Computed values

Hg4 S1 Se3 (P3m1, #156), biaxially strained by -1.2% in the (0001) plane by r2SCAN -> energy relative to the unstrained structure 2.176 meV atom⁻¹, ⟨σ_∥⟩ (tension positive) -0.985 GPa
Ge4 S7 Se1 (R3m, #160) by PBEsol -> mass per unit volume 4.215 g/cm^3, mean nearest-neighbour (NN) spacing 2.419 angstrom, cell parameter a 6.949 angstrom, c-axis lattice parameter 16.79 angstrom, mean bond length between the Ge site and its 6 nearest neighbours 2.430 angstrom